Computed values

crystal & case & functional & remark & result \\
\hline
interstitial fluorine in amorphous indium gallium zinc oxide (In:Ga:Zn = 4:2:3) & site occupied as fluoride at defect charge -1, F sitting 2.01 and 2.46 Å from two Zn cations and 2.35 Å from one In, electron chemical potential at the CBM, ½F$_2$ reference state & DD-PBE0 & a learned potential made the glass; not checked against measurements; one site in one model & charged-state formation energy (q = -1) -2.90 eV \\
O$_2$ as a molecular interstitial in a low-density model of amorphous InGaZnO$_4$ at 5.53 g/cm³ & E$_F$ = E$_{CBM}$, with respect to O$_2$(g), site bordering a void, geometry at charge 0: spin-triplet O$_2$, both O atoms without metal bonds & HSE06 (relaxed in HSE06) & a learned potential made the glass; not checked against measurements, and a related check on crystals missed; without dispersion; one site in one model & charged-state formation energy (q = 0) 0.62 eV; charged-state formation energy (q = -2) -0.55 eV \\
SiClCH3(ads) on Mo5Si3(110) with Si termination & - & RPBE//rev-vdW-DF2 & the same calculation in rev-vdW-DF2 missed its lab check & ΔE$_{form}$ (ref. CH$_4$(g), SiH$_4$(g), HCl(g), H$_2$(g)) -0.81 eV \\
MoO$_2$(NH$_3$)Br adsorbed on the Mo/N-terminated (001) surface of β-Mo$_2$N & - & optB88-vdW//rev-vdW-DF2 & the same calculation in rev-vdW-DF2 missed its lab check & ΔE$_{form}$, energy zero set by solid Mo and HBr, NH$_3$, H$_2$O and H$_2$ gases -5.29 eV \\
C$_2$H$_5$ on a tetragonal MoSi$_2$(110) surface terminated by both Mo and Si atoms & - & optB88-vdW//rev-vdW-DF2 & the same calculation in rev-vdW-DF2 missed its lab check & formation energy w.r.t. CH$_4$(g) + H$_2$(g) 0.94 eV \\
Ta(NH2)Br5 adsorbed on N-terminated ε-TaN(10-11) & - & RPBE//rev-vdW-DF2 & the same calculation in rev-vdW-DF2 missed its lab check; some starts fell apart, so it may be short-lived & formation energy relative to Ta(s), HBr(g), NH$_3$(g) and H$_2$(g) -5.72 eV \\
adsorbed C2 on Ru(0001) with preadsorbed CO at 7.9 per nm² & slab area 1.02 × 10⁻¹⁴ cm² per cell & r2SCAN+rVV10//rev-vdW-DF2 & the same calculation in rev-vdW-DF2 missed its lab check on clean surfaces & formation energy w.r.t. CH$_4$(g) + H$_2$(g) 3.73 eV; E$_{ads}$ − E$_{ads}$(clean surface), positive if weaker 0.60 eV \\
adsorbed MoHF$_5$ on Mo(110) & - & RPBE//rev-vdW-DF2 & the same calculation in rev-vdW-DF2 missed its lab check; some starts fell apart, so it may be short-lived & formation energy, ΔE$_{form}$, using solid Mo, HF gas and H$_2$ gas as references -2.97 eV \\
nitrogen-on-oxygen substitutional defect in amorphous indium-gallium-zinc oxide (In:Ga:Zn molar ratio of 2:3:1) & O site originally coordinated by two Ga (1.84, 1.87 Å) and one In (2.07 Å), Fermi level at the CBM, referenced to ½N$_2$ and ½O$_2$ & HISS & a learned potential made the glass; not checked against measurements, and a related check on crystals missed; one site in one model & charged-state formation energy (q = +1) 6.89 eV; charged-state formation energy (q = -1) 3.13 eV \\
Al(CH3) adsorbed on Al/Sc-terminated Al3Sc(111) & - & r2SCAN+rVV10//rev-vdW-DF2 & the same calculation in rev-vdW-DF2 missed its lab check & formation energy, ΔE$_{form}$, using solid Al, CH$_4$ gas and H$_2$ gas as references 0.03 eV \\
Ti(cyclo[CCHCHCHCHCH]) adsorbed on Si-terminated C49-TiSi2(021) (axes a < c < b) & - & rev-vdW-DF2 & this method missed its lab check & formation energy, ΔE$_{form}$, using solid Ti, CH$_4$ gas and H$_2$ gas as references 4.51 eV \\
AlH(iPr-amd) adsorbed on Cu(111) & iPr-amd: N,N'-diisopropylacetamidinate & optB88-vdW//rev-vdW-DF2 & the same calculation in rev-vdW-DF2 missed its lab check & formation energy relative to Al(s), CH$_4$(g), NH$_3$(g) and H$_2$(g) 3.98 eV \\
Ni(CH$_2$CHCH$_2$)(CH$_2$CHCH) adsorbed on the Al/Ni termination of NiAl(110) & - & r2SCAN+rVV10//rev-vdW-DF2 & the same calculation in rev-vdW-DF2 missed its lab check & formation energy, ΔE$_{form}$, using solid Ni, CH$_4$ gas and H$_2$ gas as references 6.73 eV \\
amorphous indium zinc oxide (In:Zn = 2:1 in atomic ratio) with interstitial oxygen & at a site where it rests at charge 0 as a peroxide ion, with O bonded to In at 2.07 Å, In at 2.37 Å, and O bonded to Zn at 2.02 Å, In at 2.26 Å, In at 2.28 Å, Fermi level at the conduction band minimum, against ½O2 & DD-PBE0 & a learned potential made the glass; not checked against measurements, and a related check on crystals missed; one site in one model; includes a lasting rearrangement of the glass & charged-state formation energy (q = -2) -1.16 eV \\
V_O near the a-HfO$_2$/a-In$_2$O$_3$ interface & 5.5 Å from interface 2 in a-HfO$_2$, coordinated by 4 Hf, E$_F$ at the a-In$_2$O$_3$ VBM, chemical potential referenced to O$_2$ molecules & HSE06 & one site in one model; a lower structure may be missing; not checked against measurements & ΔH$_f$ (q = +2) -2.16 eV \\
interstitial chlorine in amorphous indium gallium zinc oxide (In:Ga:Zn = 1:3:6) & for E$_F$ at the CB minimum and ½Cl$_2$ as the reservoir, at the position where Cl settles at charge -1 as chloride, with bond distances to Zn of 2.41, 2.41 and 2.48 Å & HSE06 & a learned potential made the glass; not checked against measurements; one site in one model; includes a lasting rearrangement of the glass & charged-state formation energy (q = -1) -1.28 eV \\
CH3C(C)(CH2)NH2 adsorbed on Co(0001) & - & optB88-vdW//rev-vdW-DF2 & the same calculation in rev-vdW-DF2 missed its lab check & formation energy (gas-phase references: CH$_4$, NH$_3$, H$_2$) 3.63 eV \\
H(ads) on Rh(111) predosed with Cl to 4.0 atoms per nm² & slab area 1.01 × 10⁻¹⁴ cm² per cell & RPBE//rev-vdW-DF2 & the same calculation in rev-vdW-DF2 missed its lab check on clean surfaces & formation energy E$_f$ with respect to gaseous H$_2$ -0.16 eV; E$_{ads}$ − E$_{ads}$(clean surface), positive if weaker 0.21 eV \\
interstitial oxygen in amorphous indium gallium zinc oxide (In:Ga:Zn = 10:1:1) & site-averaged, E$_F$ at the CBM, relative to ½O$_2$ & HSE06 & a learned potential made the glass; not checked against measurements, and a related check on crystals missed & charged-state formation energy (q = 0) 0.92 eV; charged-state formation energy (q = -2) -0.22 eV \\
N(CH$_3$)$_2$ on Ir(111) with 9.7 preadsorbed F atoms per nm² & slab area 1.03 × 10⁻¹⁴ cm² per cell & RPBE//rev-vdW-DF2 & the same calculation in rev-vdW-DF2 missed its lab check on clean surfaces & formation energy (gas-phase references: CH$_4$, NH$_3$, H$_2$) 1.90 eV; E$_{ads}$ − E$_{ads}$(clean surface), positive if weaker -0.66 eV \\
V_O near the a-Al$_2$O$_3$/a-InGa$_3$Zn$_2$O$_8$ interface & 2.4 Å from interface 1 in a-InGa$_3$Zn$_2$O$_8$, coordinated by 2 Ga and 2 Zn, E$_F$ at the a-InGa$_3$Zn$_2$O$_8$ VBM, chemical potential referenced to O$_2$ molecules & r²SCAN & one site in one model; includes a wider rearrangement of the stack; not converged with the cell's size; not checked against measurements & ΔH$_f$ (q = +1) 2.52 eV; ΔH$_f$ (q = 0) 4.03 eV \\
adsorbed Co(NO) on Si-terminated CoSi$_2$(111) & - & r2SCAN+rVV10//rev-vdW-DF2 & the same calculation in rev-vdW-DF2 missed its lab check & formation energy relative to Co(s), NH$_3$(g), H$_2$O(g) and H$_2$(g) 1.59 eV \\
interstitial F in amorphous In-Ga-Zn oxide (In:Ga:Zn = 2:1:1) & at a site where it rests at charge -1 as a fluoride ion, with F bonded to Ga at 2.05 Å, In at 2.41 Å, Fermi level at the conduction band minimum, against ½F2 & r²SCAN & a learned potential made the glass; not checked against measurements; one site in one model & charged-state formation energy (q = -1) -2.72 eV \\
NHN adsorbed on the N/Ti termination of TiN(100) & - & optB88-vdW//rev-vdW-DF2 & the same calculation in rev-vdW-DF2 missed its lab check & formation energy w.r.t. NH$_3$(g) + H$_2$(g) 1.71 eV \\
adsorbed Al(C$_2$H$_5$)$_3$Cl on Al-terminated RuAl(100) & - & optB88-vdW//rev-vdW-DF2 & the same calculation in rev-vdW-DF2 missed its lab check; a pose with a barely broken bond is lower; some starts fell apart, so it may be short-lived & formation energy relative to Al(s), CH$_4$(g), HCl(g) and H$_2$(g) 0.69 eV \\
CH3CC adsorbed on Al/Rh-terminated RhAl(110) & - & r2SCAN+rVV10//rev-vdW-DF2 & the same calculation in rev-vdW-DF2 missed its lab check & formation energy w.r.t. CH$_4$(g) + H$_2$(g) 3.76 eV \\
amorphous gallium zinc oxide (Ga:Zn = 1:1 in atomic ratio) with interstitial oxygen & at a site where it rests at charge 0 as a peroxide ion, with O bonded to Ga at 1.98 Å, Zn at 2.15 Å, and O bonded to Ga at 1.92 Å, Zn at 1.98 Å, Zn at 2.15 Å, Fermi level at the conduction band minimum, against ½O2 & HSE06 & a learned potential made the glass; not checked against measurements, and a related check on crystals missed; one site in one model & charged-state formation energy (q = 0) 1.11 eV; charged-state formation energy (q = -2) -1.53 eV \\
vacant S site near the amorphous HfO$_2$/monolayer WS$_2$ interface & 1.5 Å into the monolayer WS2 from interface 1, at a site bonded to 3 W, Fermi level at the VBM of monolayer WS2, against orthorhombic S8 & r2SCAN+rVV10 & one site in one model; not checked against measurements & ΔH$_f$ (q = 0) 3.26 eV; ΔH$_f$ (q = -1) 4.60 eV; ΔH$_f$ (q = -2) 6.51 eV \\
interstitial F in amorphous In-Ga-Zn oxide (In:Ga:Zn = 1:1:2) & at a site where it rests at charge -1 as a fluoride ion, with F bonded to Zn at 1.98 Å, Zn at 2.04 Å, In at 2.46 Å, Fermi level at the conduction band minimum, against ½F2 & HSE06 & a learned potential made the glass; not checked against measurements; one site in one model & charged-state formation energy (q = -1) -3.50 eV \\
interstitial O near the interface of amorphous HfO2 on amorphous InGaZn4O7 & 1.2 Å into the amorphous HfO2 from interface 1, bonded to 2 O at charge +2, bonded to 2 Hf + 1 Zn at charge -2, Fermi level at the VBM of amorphous InGaZn4O7, against O2 molecules & HSE06 & one site in one model; includes a wider rearrangement of the stack; the defect moves or rebonds away from this site; not checked against measurements & ΔH$_f$ (q = -2) 4.38 eV \\
interstitial O$_2$ molecule in 3:1:1 amorphous In-Ga-Zn oxide (ratio In:Ga:Zn) & E$_F$ = E$_{CBM}$, with respect to O$_2$(g), site bordering a void, geometry at charge 0: spin-triplet O$_2$, both O atoms without metal bonds & HSE06 & a learned potential made the glass; not checked against measurements, and a related check on crystals missed; without dispersion; one site in one model & charged-state formation energy (q = 0) 1.23 eV \\
Al(C2H5)(CH3) adsorbed on Al-terminated Al3Ta(110) & - & rev-vdW-DF2 & this method missed its lab check & formation energy, ΔE$_{form}$, using solid Al, CH$_4$ gas and H$_2$ gas as references 1.40 eV \\